adsorbate-free wurtzite-type ZnO(101̄0), surface Zn atom (bonded to H and 2 O; 0.3 Å above the adsorbate-free surface's top heavy atom) beside reacted Si2H6 (split into H4Si2 (on O and Zn) and 2 × H (on Zn)), coverage 0.75 per nm² / PBEsol ΔSCF on r2SCAN+rVV10 geometries (remark: its lab check passed, but had no case like this; its calibration, in a metal, may not carry over; other products may be lower) / binding energy Eb of the zinc 2p3/2 level with respect to the vacuum level of the surface without adsorbates (calibrated to one measured line) 1026.50 eV